Task: estimate the SOGGA result for tetragonal AgAu₅Zn₂ (space group I4/mmm).
Answer: average DOS within approximately ±0.2 eV of the Fermi level 0.328 states/eV per atom

Task: estimate the DFT (PBEsol) result for cubic Laves phase Be₂Cu.
Answer: average DOS within approximately ±0.2 eV of the Fermi level 0.151 states/eV per atom, intraband plasma frequency ωp (isotropic average) 5.728 eV and (ρλ)_avg over directions 13.39 10⁻¹⁶ Ω m²

Task: estimate the DFT (PBEsol) result for orthorhombic Sr₂PtO₄ (space group Cmmm).
Answer: conduction-band effective mass 1.57 m_e

Task: estimate the PET-OMAD-S+D3(BJ) (machine-learned potential) result for monoclinic CuHg₂GaTe₃S (space group Cm) (+2.4% isotropic strain within the (001) plane).
Answer: lowest zone-center optical phonon frequency (negative if imaginary) 30.54 cm-1

Task: estimate the DFT (PBEsol) result for tetragonal BaMnCoP₂ (space group I4̄m2).
Answer: theoretical density 5.995 g/cm^3, average nearest-neighbor distance 2.412 Å, unit-cell edge length a 3.779 Å, cell length c 12.15 Å and mean bond length between the Ba site and its 22 nearest neighbours 3.563 Å

Q: What does r2SCAN meta-GGA give for rhombohedral W₃N₂ (space group R3̄m) (remark: without LO-TO splitting)?
A: The top zone-centre optical mode is 579 cm-1.

Q: What does r2SCAN meta-GGA give for Zr4InC2S (space group P-6m2)?
A: The average DOS within approximately ±0.2 eV of the Fermi level is 0.217 states/eV per atom.

Task: estimate the r2SCAN meta-GGA result for orthorhombic AgSbS (space group Pmn2₁).
Answer: K0 55 GPa